DFT results

Within GGA-PBEsol, chalcopyrite AgGaSe2 (space group I-42d) is found to have a median photon energy hν for optical transitions of 3.761 eV. Within r2SCAN meta-GGA, orthorhombic In₂GaAlN₄ (space group #38) is found to have a median photon energy hν for optical transitions of 6.669 eV. orthorhombic MgPb₃Se₂Te₂ (space group #65) was studied in SCAN, where its median photon energy hν for optical transitions equals 2.730 eV. Within HSE06 hybrid DFT, 2H-tungsten diselenide (strained +2.25% in shear between [1-100] and [11-20]) is found to have a median photon energy hν for optical transitions of 4.920 eV. Within LAK, monoclinic BaGeAs₂O₈ (space group #12) is found to have a median photon energy hν for optical transitions of 10.91 eV. Al6PAs5 (space group R3) was studied in HSE06+BSE, where its median photon energy hν for optical transitions equals 4.495 eV. Within GGA-PBEsol, PbMg2Cl6 (space group P-31m) (+2.25% shear strain between [1-100] and [11-20]) is found to have a median photon energy hν for optical transitions of 8.490 eV, a total energy per atom referenced to zero strain of 0.633 meV atom⁻¹ and a τ of 0.364 GPa. Within r2SCAN meta-GGA, Cs3SF (space group Pm-3m) (on the lattice of Rb3SF) is found to have a median photon energy hν for optical transitions of 7.809 eV. Within DFT-LDA, LaF3 (space group P63/mmc) is found to have a median photon energy hν for optical transitions of 11.35 eV. monoclinic YScCu₂Te₄ (space group #10) was studied in r2SCAN meta-GGA, where its median photon energy hν for optical transitions equals 3.350 eV. trigonal CsCaSbCl₆ (space group #149) (under biaxial strain of +1% in the (0001) plane) was studied in revTPSS, where its median photon energy hν for optical transitions equals 7.451 eV, its total energy per atom referenced to zero strain equals 0.560 meV atom⁻¹ and its direction-averaged in-plane stress σ_ip (positive for tension) equals 0.258 GPa. monoclinic Mg₂ZnCdO₄ (space group #12) was studied in GGA-PBEsol, where its median photon energy hν for optical transitions equals 8.245 eV. Within mBJ, Mg3BN3 (space group P4/mmm) is found to have a median photon energy hν for optical transitions of 8.924 eV. Within r2SCAN meta-GGA, rhombohedral CaLa₂HfO₆ (space group #148) is found to have a median photon energy hν for optical transitions of 8.815 eV. CdSnZn2Te4 (space group I-4) was studied in r2SCAN meta-GGA, where its median photon energy hν for optical transitions equals 3.903 eV. BaPbCu2Se2F2 (space group P4mm) was studied in r2SCAN meta-GGA, where its median photon energy hν for optical transitions equals 4.904 eV. cubic BaSrAgBi (space group #216) was studied in DFT-LDA, where its median photon energy hν for optical transitions equals 0.744 eV. Within r2SCAN meta-GGA, orthorhombic Sn₃GeO₈ (space group #71) is found to have a median photon energy hν for optical transitions of 9.790 eV. monoclinic hafnium triselenide (space group #11) (under biaxial strain of -2% in the (001) plane) was studied in r²SCAN+D3(BJ), where its median photon energy hν for optical transitions equals 4.224 eV, its total energy per atom referenced to zero strain equals 8.583 meV atom⁻¹ and its direction-averaged in-plane stress σ_ip (positive for tension) equals -2.997 GPa. rhombohedral Bi₂LaAlO₆ (space group #146) was studied in r2SCAN meta-GGA, where its median photon energy hν for optical transitions equals 6.450 eV. BaZnO2 (space group P4/nmm) was studied in mBJ, where its median photon energy hν for optical transitions equals 9.282 eV. Within rev-vdW-DF2, orthorhombic AuC₆F₅ (space group #63) is found to have a median photon energy hν for optical transitions of 4.968 eV. Within r2SCAN meta-GGA, In4AlP4Sb (space group Imm2) is found to have a median photon energy hν for optical transitions of 4.269 eV. Within HLE17, CaSbO3 (space group R-3) is found to have a median photon energy hν for optical transitions of 6.392 eV. Within DFT-LDA, orthorhombic B₄BiAsSb₂ (space group #38) (under biaxial strain of +0.8% in the (001) plane) is found to have a median photon energy hν for optical transitions of 4.440 eV. tetragonal AgBGeSe₄ (space group #82) was studied in vdW-DF2, where its median photon energy hν for optical transitions equals 2.903 eV. orthorhombic Cs₂MgZnAg₂S₄ (space group #21) was studied in mBJ, where its median photon energy hν for optical transitions equals 7.145 eV. Within TASK, orthorhombic PbAl₂HfO₆ (space group #38) is found to have a median photon energy hν for optical transitions of 9.843 eV. orthorhombic K₂CuAgHf₂S₆ (space group #38) was studied in r2SCAN meta-GGA, where its median photon energy hν for optical transitions equals 5.379 eV. Within r²SCAN+D3(BJ), cubic xenon (space group #229) (under an applied pressure of 1 GPa) is found to have a median photon energy hν for optical transitions of 10.56 eV. orthorhombic ZnPtO₃ (space group #65) was studied in GGA-PBEsol, where its median photon energy hν for optical transitions equals 4.766 eV. Within r2SCAN meta-GGA, Na2Li2TiS2O2 (space group C2/m) (at 12 GPa) is found to have a median photon energy hν for optical transitions of 4.766 eV.